Computed values

Tl2CeU3O12 in R-3m was studied in r²SCAN, where its mean Bader basin volume V<sub>Bader</sub> of Tl equals 38.0 Å3, its mean Bader basin volume V<sub>Bader</sub> of Ce equals 16.2 Å3, its mean Bader basin volume V<sub>Bader</sub> of U equals 14.4 Å3 and its mean Bader basin volume V<sub>Bader</sub> of O equals 17.1 Å3.
Ca<sub>3</sub>Mn<sub>2</sub>O<sub>12</sub>V<sub>3</sub> in Ia-3d, #230 was studied in r²SCAN+U, where its mean Bader basin volume V<sub>Bader</sub> of Ca equals 11.6 Å3, its mean Bader basin volume V<sub>Bader</sub> of Mn equals 9.2 Å3, its mean Bader basin volume V<sub>Bader</sub> of V equals 7.8 Å3 and its mean Bader basin volume V<sub>Bader</sub> of O equals 14.1 Å3.